First-principles data

Crystal	Space group	System	Functional	Specific surface energy [J m-2]
Cu2Co2Te5Se	Pmmn	(001) surface	r²SCAN	0.39